First-principles data

crystal	system	method	result
[Ga(C6H5O7)(H2O)3] dissolved in water	octahedral, singlet, ligand bound by 1 alcohol O and 2 carboxyl O, protonated at carboxyl O; ligand, in any protonation state: citrate	B3LYP-D4/C-PCM with 12 explicit outer waters	mean bond length from Ga to the ligand's alcohol O 1.927 Å; dav(Ga–O_carboxyl) 2.001 Å; d_avg(Ga–OH₂) 2.005 Å; number of solute–H···OH₂ hydrogen bonds to the outer waters 6; number of H-bonds accepted by the solute from the outer waters 5
aqueous [Ga(C6H5O7)(OH)(H2O)2]⁻	octahedral, singlet, ligand bound by 1 alcohol O and 2 carboxyl O, protonated at carboxyl O; ligand, in any protonation state: citrate	B3LYP-D4/C-PCM with 12 explicit outer waters	mean bond length from Ga to the ligand's alcohol O 1.971 Å; dav(Ga–O_carboxyl) 2.029 Å; mean gallium–oxygen distance for coordinated OH⁻ 1.909 Å; d_avg(Ga–OH₂) 2.022 Å; number of solute–H···OH₂ hydrogen bonds to the outer waters 5; number of H-bonds accepted by the solute from the outer waters 10